DFT results

We ran GGA-PBE on the (010) surface of Ca2SnO4 (Pbam) (14.5 Å film) (remark: doubtful: it includes the strain energy of another functional's geometry) and found that its surface energy is 1.26 J/m².
When the (11-20) surface of Cd5STe4 (R3m) (6.7 Å film) is calculated with PET-OMAD-S (machine-learned potential), the surface energy is 0.27 J/m².
When Rh(3 1 1) surface (d_slab = 6.8 Å) is calculated with r2SCAN+rVV10 (remark: doubtful: it includes the strain energy of another functional's geometry), the surface energy is 3.02 J/m².
We ran PET-OMat-S (machine-learned potential) on GdScSi₂(0 1 0) surface (#38) (d_slab = 8.3 Å) and found that its surface energy is 1.35 J/m².
When GaAl₂As₃(1 0 0) surface (#44) (d_slab = 12.1 Å) is calculated with GGA-PBE (remark: doubtful: it includes the strain energy of another functional's geometry), the surface energy is 0.67 J/m².
When the (010) surface of Ca3Au (Pnma) (9.7 Å film) is calculated with r²SCAN, the surface energy is 0.52 J/m².
When Zr₂Si(1 0 1) surface (#140) (d_slab = 6.2 Å) is calculated with DFT-LDA (remark: doubtful: it includes the strain energy of another functional's geometry), the surface energy is 2.37 J/m².
We ran EAM (force field) on the (110) surface of PtNiCu2 (Pmm2) (6.3 Å film) and found that its surface energy is 2.11 J/m².